| compound | space group | case | theory | remark | result |
|---|---|---|---|---|---|
| Ba₃Bi₂S₇ (barium bismuth sulfide) | I4/mmm | - | DFT-LDA | - | electronic density of states near the Fermi level (within about 0.4 eV) 0.521 states/eV per atom |
| PbBi₃O₇ (lead bismuth oxide) | C222₁ | - | OFR2 | doubtful: the average over energy may be far from the value at the Fermi level itself, and can even change the other way | electronic density of states near the Fermi level (within about 0.4 eV) 0.298 states/eV per atom |
| intermetallic CoPt₂Ni₈ | C2/m | - | DFT (r2SCAN) | - | electronic density of states near the Fermi level (within about 0.4 eV) 1.058 states/eV per atom; spin polarisation near the Fermi level -70.44 %; highest spin magnetic moment among all atomic sites 2.099 μ_B |
| TiW2Mo4Al | R-3m | R-3m order with 50% unlike pairs | r2SCAN+rVV10 | - | electronic density of states near the Fermi level (within about 0.4 eV) 0.863 states/eV per atom |
| CoPd2Ni3GeSi5 | Pmm2 | - | DFT (PBEsol) | - | electronic density of states near the Fermi level (within about 0.4 eV) 0.322 states/eV per atom |
| MoPt₃Se₆Te₂ | Pmm2 | - | DFT-LDA | - | electronic density of states near the Fermi level (within about 0.4 eV) 0.603 states/eV per atom |
| Mo₅Ge₃ (molybdenum germanide) | I4/mcm | +0.75% [001] uniaxial strain | r2SCAN+SOC | - | electronic density of states near the Fermi level (within about 0.4 eV) 0.645 states/eV per atom |
| intermetallic MgCoAgIn | P4̄2m | - | SCAN+rVV10 | - | electronic density of states near the Fermi level (within about 0.4 eV) 0.329 states/eV per atom; spin polarisation near the Fermi level -13.83 %; highest spin magnetic moment among all atomic sites 1.781 μ_B |
| intermetallic Au₁₅AgSn₄ | P4/mmm | with the lattice vectors of Pd₁₅AgSn₄ | hybrid DFT (HSE06) | - | electronic density of states near the Fermi level (within about 0.4 eV) 0.262 states/eV per atom |
| intermetallic Ni₆FeIr | P3̄m1 | - | DFT (r2SCAN) | - | electronic density of states near the Fermi level (within about 0.4 eV) 0.937 states/eV per atom; spin polarisation near the Fermi level -61.01 %; highest spin magnetic moment among all atomic sites 3.223 μ_B |
| CaPd₄O₈ (calcium palladium oxide) | R3̄m | with the lattice vectors of BaPd₄O₈ | DFT (r2SCAN) | - | electronic density of states near the Fermi level (within about 0.4 eV) 0.702 states/eV per atom |
| ZrNbAg₁₂Sb₂ (zirconium niobium silver antimonide) | I4/mmm | with the lattice vectors of ZrNbPd₁₂Sb₂ | vdW-DF-cx | - | electronic density of states near the Fermi level (within about 0.4 eV) 0.621 states/eV per atom |
| intermetallic Lu₉ZnGa₂ | Cmmm | with the lattice vectors of Y₉ZnGa₂ | hybrid DFT (HSE06) | - | electronic density of states near the Fermi level (within about 0.4 eV) 0.824 states/eV per atom |
| intermetallic Sr₉Cd₄Bi₉ | Pbam | - | WC | - | electronic density of states near the Fermi level (within about 0.4 eV) 0.291 states/eV per atom |
| intermetallic IrNiCu₉Al | P3m1 | - | BLYP | - | electronic density of states near the Fermi level (within about 0.4 eV) 0.494 states/eV per atom |
| intermetallic Co₂AgAl₄ | R3̄m | ISPIN = 1 | DFT (r2SCAN) | - | electronic density of states near the Fermi level (within about 0.4 eV) 0.645 states/eV per atom |
| intermetallic Ti₁₂Cu₃Ni | I4/mmm | - | AM05 | - | electronic density of states near the Fermi level (within about 0.4 eV) 1.101 states/eV per atom |
| Ti2NbCo4Ge4 | Immm | +1.5% biaxial strain in the (010) plane, other dimensions held | DFT-LDA | - | electronic density of states near the Fermi level (within about 0.4 eV) 0.817 states/eV per atom |
| BaFe₄O₇ (barium iron oxide) | P6₃/m | - | DFT (PBEsol) | not the ground state | electronic density of states near the Fermi level (within about 0.4 eV) 0.704 states/eV per atom; spin polarisation near the Fermi level -57.05 %; highest spin magnetic moment among all atomic sites 3.384 μ_B |
| AgO₅Te₂ | C2/c | (001) biaxial strain, ε∥ = +1.6%, ε⊥ = 0 | EV93 | - | electronic density of states near the Fermi level (within about 0.4 eV) 0.257 states/eV per atom |
| O₄SiW | Pmmm | ordered, space group Pmm2, 50% unlike pairs | MVS | - | electronic density of states near the Fermi level (within about 0.4 eV) 0.246 states/eV per atom |
| CuVO₃ (copper vanadium oxide) | Im3̄ | ε_biax = -1% in the (001) plane | BEEF-vdW | - | electronic density of states near the Fermi level (within about 0.4 eV) 0.515 states/eV per atom |
| La₃Pd₂O₇ (lanthanum palladium oxide) | I4/mmm | - | DFT (PBEsol) | - | electronic density of states near the Fermi level (within about 0.4 eV) 0.179 states/eV per atom |
| Ge₁₁SiSn₂ | R3m | - | DFT-LDA | doubtful | electronic density of states near the Fermi level (within about 0.4 eV) 0.124 states/eV per atom |